First-principles data

Formula; System; Theory; Remark; Result
reaction TaH3Cp2(g) + 2 SiH3CH3(g) → TaSi2(s) + 2 CpH(g) + 2/3 CH3CCH(g) + 31/6 H2(g); -; r²SCAN+rVV10//rev-vdW-DF2; this method missed its lab check, putting depositions too far uphill; "ΔEel for the reaction 2.60 eV; reaction free energy at 200 °C with each gas at 1 bar -0.61 eV; reaction free energy at 300 °C with each gas at 1 bar -1.20 eV; reaction free energy at 400 °C with each gas at 1 bar -1.79 eV"
CH2CHCCH adsorbed on Si/Ti-terminated Ti5Si3(0001); -; rev-vdW-DF2; "this method missed its lab check; the program warned about an electronic state"; "adsorption energy E_ads (negative = bound) -4.69 eV; formation energy relative to CH4(g) and H2(g) 2.21 eV"
W substituting for Al at the coincidence interface of Al-terminated θ-CuAl2(001) with Ti(0001); A = 1.08 nm² per solute, coincidence lattice of 3:15 surface meshes, azimuthal rotation 15°, Ti strained by 0.1% and -3.6%; r²SCAN; "this method missed its lab check; an idealized interface, with no sites tried inside the Ti; the partner has distorted; the host has moments that may be an artifact; the interface was relaxed in a higher electronic state; the conductor would break within itself first; the fracture surfaces are metastable"; "Rice-Wang change in work of separation per solute atom, solute on the Ti fracture surface (negative if embrittling) 2.38 eV; change in ideal work of separation per area, solute remaining on the Ti surface 0.35 J m-2"
Ge(100)-(2×1), with one Br on each dimer atom; "etch step (*Ge)2GeBr2 + Br(g) → (*Ge)GeBr3 + *Ge• (Br• breaking the Ge-Ge back bond; once the site has reacted with 1 Br2), 1.28 nm² cell"; r²SCAN+rVV10; "includes the strain of a crowded layer; its electronic state is in doubt; one ligand starts as a bridge to another atom; other bonds change too"; zero-point energy contribution to the activation energy from the adsorbed state -0.01 eV
a shorted capacitor of tetragonal (P4mm) PbZr0.5Ti0.5O3 (001) between O-ended IrO2(101) electrodes; 11 cation planes thick, ending in (Zr,Ti)O2, ordered alloy, rutile IrO2 strained to fit the film, abrupt single-domain model; PBEsol with a finer k-mesh on r²SCAN+rVV10 geometries; "the same calculation in r2SCAN+rVV10 missed its lab check; the electrode is strained by up to 5.9%; an electrode reconstructed; includes any change in the interface's bonding"; n-type Schottky barrier for P away from the electrode relative to P toward it 1.05 eV
reaction SiI* → I* + Si* on Si/Ti-terminated C54-TiSi2(131) (axes a < b < c); -; rev-vdW-DF2; not checked against measurements; reaction energy at infinite separation of the adsorbed species -0.51 eV
clean Al(111); reaction WF6 → WF5* + F* (dissociative adsorption), surface supercell of 1.10 nm²; RPBE//r²SCAN+rVV10; "r2SCAN+rVV10 missed its lab check on barriers; a higher saddle may lie on the way; the saddle covers only a later part of the step; the saddle covers only part of the step"; reverse activation energy 0.30 eV
reaction Ru(C6H6)(tmm)* → Ru(C6H6)* + tmm* on Ru(0001) precovered with 7.5 NH per nm²; 1.59 nm² cell, tmm: trimethylenemethane; RPBE//rev-vdW-DF2; "the layer has a lower arrangement that the search missed; the barrier may be too high, as the path starts above the reactants' lowest state"; apparent activation barrier, referenced to the gas-phase reactant 3.63 eV